Simulation summary

Ca₂PdNi₃As₄ (P4̄m2, #115), neutral Ca-site vacancy, 30-atom cell
functional: DFT-r2SCAN
mean outward relaxation of the nearest neighbours around the defect: -0.015 angstrom
maximum displacement of a host atom from its unrelaxed position: 0.053 angstrom

Au3GaAl2 (P21/m), neutral Al-on-Ga antisite, 24-atom cell
functional: DFT-r2SCAN
mean outward relaxation of the nearest neighbours around the defect: -0.021 angstrom
maximum displacement of a host atom from its unrelaxed position: 0.042 angstrom

KLaTi₂O₆ (C2/m, #12), neutral O-site vacancy (2-fold site), 30-atom cell
functional: DFT-HSE06
mean outward relaxation of the nearest neighbours around the defect: 0.263 angstrom
maximum displacement of a host atom from its unrelaxed position: 0.510 angstrom

LiMnPO5 (P-1), neutral O vacancy (site 4 of 5), 32-atom cell
functional: DFT-HSE06
mean outward relaxation of the nearest neighbours around the defect: 0.836 angstrom
maximum displacement of a host atom from its unrelaxed position: 0.856 angstrom

Ge2Si5C5 (P3m1), neutral Ge vacancy (3-fold site), 48-atom cell
functional: DFT-r2SCAN
mean outward relaxation of the nearest neighbours around the defect: 0.122 angstrom
maximum displacement of a host atom from its unrelaxed position: 0.125 angstrom

Hf4C3Ge (P63/mmc), neutral Hf vacancy (3-fold site), 48-atom cell
functional: DFT-r2SCAN
mean outward relaxation of the nearest neighbours around the defect: 0.161 angstrom
maximum displacement of a host atom from its unrelaxed position: 0.167 angstrom

CrNi₁₄Cu (P4/mmm, #123), neutral Ni-site vacancy (site 1 of 5), 32-atom cell
functional: DFT-r2SCAN
mean outward relaxation of the nearest neighbours around the defect: -0.029 angstrom
maximum displacement of a host atom from its unrelaxed position: 0.035 angstrom

NiSiP₂ (P4̄m2, #115), neutral P-site vacancy, 32-atom cell
functional: DFT-r2SCAN
mean outward relaxation of the nearest neighbours around the defect: -0.531 angstrom
maximum displacement of a host atom from its unrelaxed position: 0.565 angstrom

Fe5PtPdNi (Pmm2), neutral Pd vacancy, 32-atom cell
functional: DFT-r2SCAN
mean outward relaxation of the nearest neighbours around the defect: -0.053 angstrom
maximum displacement of a host atom from its unrelaxed position: 0.087 angstrom

Mo₁₀Si₅P (C2, #5), neutral Mo-on-Si antisite defect (next to 10 Mo), 32-atom cell
functional: DFT-r2SCAN
mean outward relaxation of the nearest neighbours around the defect: 0.038 angstrom
maximum displacement of a host atom from its unrelaxed position: 0.128 angstrom

LuRhSn (P31m, #157), neutral Lu-on-Rh antisite defect (next to 6 Lu and 3 Sn), 27-atom cell
functional: DFT-r2SCAN
mean outward relaxation of the nearest neighbours around the defect: 0.169 angstrom
maximum displacement of a host atom from its unrelaxed position: 0.421 angstrom

Mg₃Cd₂Zn₃S₈ (Pm, #6), neutral Mg-on-Cd antisite defect (site 2 of 2), 32-atom cell
functional: DFT-r2SCAN
mean outward relaxation of the nearest neighbours around the defect: -0.077 angstrom
maximum displacement of a host atom from its unrelaxed position: 0.096 angstrom

SnZrNb2S8 (P3m1), neutral S vacancy (site 3 of 8), 48-atom cell
functional: r2SCAN+D3(BJ)
mean outward relaxation of the nearest neighbours around the defect: 0.016 angstrom
maximum displacement of a host atom from its unrelaxed position: 0.039 angstrom

Ca₄Ag₃Bi₈ (P4̄m2, #115), neutral Bi-on-Ag antisite defect (site 2 of 3), 30-atom cell
functional: DFT-PBEsol
remark: doubtful: the result may have an error that comes from the set-up or the analysis
mean outward relaxation of the nearest neighbours around the defect: 0.091 angstrom

Mg₄STe₃ (Pmm2, #25), neutral Te-on-S antisite defect, 32-atom cell
functional: DFT-HSE06
mean outward relaxation of the nearest neighbours around the defect: 0.263 angstrom
maximum displacement of a host atom from its unrelaxed position: 0.274 angstrom

In₃PAsSb (P4̄m2, #115), neutral In-on-As antisite defect, 24-atom cell
functional: DFT-r2SCAN
mean outward relaxation of the nearest neighbours around the defect: 0.122 angstrom
maximum displacement of a host atom from its unrelaxed position: 0.159 angstrom